Simulation summary

Pb₃GeSn₂ (No. 156) | DFT (LDA) | formation energy: 0.20 eV atom⁻¹
Mg₂CdZn₂S₅ (No. 160) | PET-OMat-S (machine-learned potential) | formation energy: -1.01 eV atom⁻¹
CaSnO3 (R-3) | DFT-PBEsol | formation energy: -2.38 eV atom⁻¹
CsNa₄Cl₅ (No. 71) | DFT-PBEsol | formation energy: -1.82 eV atom⁻¹